r²SCAN molecular dynamics gives the recoil ejection of MoO from the surface of monolayer of MoS2, then modified (S replaced by O: 2.9 per nm²) (kick along the outward normal to the group MoO as a whole with ligands that it shared with its neighbours, which has 4 Mo-S, 1 Mo-O and 2 O-Mo bonds to the surface and whose Mo lies 1.66 Å below the highest atom, 1.40 nm² cell at 0 K, one trajectory after a recoil of 19.29 eV) a magnetisation integrated within the MoO group's atomic spheres at t = 9.31 fs of 0.00 Bohr magnetons, a magnetisation integrated within the MoO group's atomic spheres at t = 20.25 fs of 0.86 Bohr magnetons, a magnetisation integrated within the MoO group's atomic spheres at t = 32.72 fs of 1.30 Bohr magnetons, a magnetisation integrated within the MoO group's atomic spheres at t = 46.12 fs of 1.73 Bohr magnetons, a magnetisation integrated within the MoO group's atomic spheres at t = 60.26 fs of 1.87 Bohr magnetons and a magnetisation integrated within the MoO group's atomic spheres at t = 75.11 fs of 1.68 Bohr magnetons.